Computed values

[LDA] CuCrS2 (R3m), Co substituting for Cr, under +3% of biaxial strain in the (0001) plane, 14.3% Co (remark: doubtful: the moment doesn't fit the electron count, so bands are partly filled on this k-mesh): net spin moment of the cell = 17.8 μB, largest spin moment on one atom = 2.758 μB
[BLYP] Ba2SrWO6 (#148), neutral barium vacancy, 30-atom supercell: net spin moment of the cell = 1.993 μB, largest spin moment on one atom = 0.549 μB
[PBEsol] hexagonal lutetium oxide, lead-on-lutetium substitution, biaxial ε_∥ = -1.5% on (0001), doping level 1/12 (remark: doubtful: the moment doesn't fit the electron count, so bands are partly filled on this k-mesh): net spin moment of the cell = 0.893 μB, largest spin moment on one atom = 0.212 μB
[PBE+D3(BJ)] InAlS3 (#148), tin-on-aluminum substitution, sublattice concentration 1/6 (remark: doubtful): net spin moment of the cell = 0.445 μB, largest spin moment on one atom = 0.075 μB
[PBE+U] Suzuki-type Na6MnCl8, neutral chlorine vacancy (5-fold site), 30-atom supercell: net spin moment of the cell = 9 μB, largest spin moment on one atom = 4.638 μB
[PBE+D3] α-quartz germanium dioxide, aluminum-on-germanium substitution, doped with 16.7% aluminum: net spin moment of the cell = 1 μB, largest spin moment on one atom = 0.315 μB
[PBE] In5P4As (#8), neutral phosphorus vacancy (site 4 of 4), 30-atom supercell (remark: doubtful): net spin moment of the cell = 0.103 μB, largest spin moment on one atom = 0.008 μB
[r2SCAN+rVV10] Sn3PbO4, neutral tin vacancy (site 1 of 2) in a sheet, 32-atom supercell: net spin moment of the cell = 2 μB, largest spin moment on one atom = 0.107 μB
[r2SCAN] Hf3SnO8 (#71), neutral hafnium vacancy (site 2 of 2), 24-atom supercell (remark: doubtful): net spin moment of the cell = 2.092 μB
[LDA] post-perovskite calcium iridate, neutral calcium vacancy, 30-atom supercell (remark: doubtful): net spin moment of the cell = 0.001 μB, largest spin moment on one atom = 0.001 μB
[PBE+D3] HgZn3S2Se2 (#38), antimony-on-sulfur substitution (next to 4 Zn), doped with 12.5% antimony (remark: doubtful: a missing or small moment may come from starting with too little spin, or none): net spin moment of the cell = 0.158 μB, largest spin moment on one atom = 0.023 μB
[PBEsol] KNa4Cl5 (#71), neutral sodium vacancy (site 1 of 2), 30-atom supercell (remark: doubtful: the moment doesn't fit the electron count, so bands are partly filled on this k-mesh): net spin moment of the cell = 0.881 μB, largest spin moment on one atom = 0.085 μB
[r2SCAN] WO3 (P4/mmm), neutral O interstitial, under +2% of biaxial strain in the (001) plane, 32-atom cell (remark: doubtful: the moment doesn't fit the electron count, so bands are partly filled on this k-mesh): net spin moment of the cell = 2.41 μB, largest spin moment on one atom = 1.611 μB
[PBE] SnGeO4 (#14), indium-on-tin substitution, doped with 25% indium (remark: doubtful): net spin moment of the cell = 0.141 μB, largest spin moment on one atom = 0.029 μB
[LDA] NiPO3 (C2/m), neutral H interstitial, 30-atom cell (remark: not the ground state): net spin moment of the cell = 11 μB, largest spin moment on one atom = 1.470 μB
[B3LYP] MoSTe (#164), neutral sulfur vacancy, -0.8% biaxial strain in the (0001) plane of the ordered structure, 24-atom supercell (remark: doubtful): net spin moment of the cell = 0.500 μB, largest spin moment on one atom = 0.146 μB
[PBEsol] AlIn3Se4, tin-on-indium substitution (site 2 of 3) in a sheet, sublattice concentration 1/9: net spin moment of the cell = 1 μB, largest spin moment on one atom = 0.103 μB
[LDA] Ti2ZrS6 (P-3m1), neutral S vacancy (site 1 of 3), 36-atom cell (remark: doubtful): net spin moment of the cell = 0.456 μB, largest spin moment on one atom = 0.043 μB
[PBE] Ga5PAs4 (#8), neutral gallium vacancy (site 2 of 5), 30-atom supercell (remark: doubtful): net spin moment of the cell = 0.443 μB, largest spin moment on one atom = 0.074 μB
[PBE] MgZn7O8 (#6), copper-on-zinc substitution (site 7 of 7), doped with 7.14% copper: net spin moment of the cell = 1 μB, largest spin moment on one atom = 0.571 μB
[PBEsol] Ge4S7Se (R3m), neutral Ge vacancy (next to 6 S), 24-atom cell (remark: doubtful): net spin moment of the cell = 0.243 μB, largest spin moment on one atom = 0.023 μB
[WC] hausmannite (manganese(II,III) oxide), iron-on-manganese substitution (site 1 of 2), sublattice concentration 1/12 (remark: doubtful: the moment doesn't fit the electron count, so bands are partly filled on this k-mesh): net spin moment of the cell = 12.78 μB, largest spin moment on one atom = 3.953 μB
[PBEsol] kyanite (Al2SiO5), lead-on-aluminum substitution (site 3 of 4), sublattice concentration 1/8 (remark: doubtful): net spin moment of the cell = 0.499 μB, largest spin moment on one atom = 0.152 μB
[PBE] CdAlGaS4 (P2), Sb substituting for Cd (site 2 of 2), 1 in 4 (remark: doubtful: the moment doesn't fit the electron count, so bands are partly filled on this k-mesh): net spin moment of the cell = 0.706 μB, largest spin moment on one atom = 0.197 μB